Calculated properties

[r2SCAN+D3(BJ)] HfSnSe4 (P-3m1), under biaxial strain of +2% in the (0001) plane, other dimensions fixed: average nearest-neighbor distance ⟨dNN⟩ = 2.706 Å, smallest first-neighbour distance of tin = 2.723 Å, maximum first-shell bond length around tin = 2.723 Å
[DFT (r2SCAN)] MgPb3Sn2Se6 (P3m1), [11-20] axis strained by +2%, remaining dimensions unchanged: average nearest-neighbor distance ⟨dNN⟩ = 2.975 Å, smallest first-neighbour distance of selenium = 2.809 Å, maximum first-shell bond length around selenium = 3.121 Å
[DFT (r2SCAN)] SrCu2O4 (I4_1/a), under +1.2% shear between [110] and [001]: average nearest-neighbor distance ⟨dNN⟩ = 1.939 Å, smallest first-neighbour distance of strontium = 2.539 Å, maximum first-shell bond length around strontium = 2.610 Å
[DFT (r2SCAN)] WSi (P2_13), lattice parameters set to CrSi values: average nearest-neighbor distance ⟨dNN⟩ = 2.309 Å, average distance from the W site to its 13 nearest neighbors = 2.608 Å
[DFT (PBEsol)] B2PAs (R3m), +2.4% biaxial strain in the (10-10) plane, other dimensions held: average nearest-neighbor distance ⟨dNN⟩ = 2.007 Å, smallest first-neighbour distance of arsenic = 2.048 Å, maximum first-shell bond length around arsenic = 2.127 Å
[DFT (r2SCAN)] Au3Cd2AsO6 (C2/m), on the lattice of Ag3Cd2AsO6: average nearest-neighbor distance ⟨dNN⟩ = 1.990 Å, average distance from the Au site to its 2 nearest neighbors = 2.079 Å
[DFT (PBEsol)] PdCN2 (Cmcm), lattice parameters set to NiCN2 values: average nearest-neighbor distance ⟨dNN⟩ = 1.434 Å, average distance from the Pd site to its 6 nearest neighbors = 2.058 Å
[DFT (r2SCAN)] NiGaGe2O6 (R3), on the lattice of NiGaPb2O6: average nearest-neighbor distance ⟨dNN⟩ = 1.951 Å, average distance from the Ge site to its 6 nearest neighbors = 2.155 Å
[hybrid DFT (HSE06)] Sn2SeTe, 2D sheet, both in-plane lattice constants changed by -1.2%: average nearest-neighbor distance ⟨dNN⟩ = 2.815 Å, geometric thickness (center to center of the outermost atoms) = 9.293 Å, smallest first-neighbour distance of selenium = 2.736 Å, maximum first-shell bond length around selenium = 2.838 Å
[DFT (r2SCAN)] FeB4 (Pnnm), +3% biaxial strain in the (001) plane, other dimensions held: average nearest-neighbor distance ⟨dNN⟩ = 1.795 Å, smallest first-neighbour distance of boron = 1.735 Å, maximum first-shell bond length around boron = 2.170 Å
[DFT (r2SCAN)] WNi3 (P2_1/m), lattice parameters set to TaNi3 values: average nearest-neighbor distance ⟨dNN⟩ = 2.528 Å, average distance from the W site to its 12 nearest neighbors = 2.573 Å
[DFT (PBEsol)] FeCo4AgGa2 (P4/mmm), on the lattice of FeRh4AgGa2: average nearest-neighbor distance ⟨dNN⟩ = 2.571 Å, average distance from the Co site to its 14 nearest neighbors = 2.789 Å
[DFT (PBEsol)] Ru13Sn3 (Pm-3m), lattice parameters set to Fe13Sn3 values: average nearest-neighbor distance ⟨dNN⟩ = 2.531 Å, mean first-shell distance at the Ru site = 2.668 Å
[DFT (r2SCAN)] HfW2CrN2 (P4mm), on the lattice of TiW2CrN2: average nearest-neighbor distance ⟨dNN⟩ = 2.098 Å, average distance from the Hf site to its 5 nearest neighbors = 2.162 Å
[DFT (r2SCAN)] Y3Pt2Ni3 (P-62m), lattice parameters set to Y3Pt2Au3 values: average nearest-neighbor distance ⟨dNN⟩ = 2.789 Å, average distance from the Ni site to its 12 nearest neighbors = 3.142 Å
[DFT (PBEsol)] Fe5Ni6Al (Immm), +1.5% uniaxial strain along [001], other dimensions held: average nearest-neighbor distance ⟨dNN⟩ = 2.458 Å, smallest first-neighbour distance of nickel = 2.437 Å, maximum first-shell bond length around nickel = 2.563 Å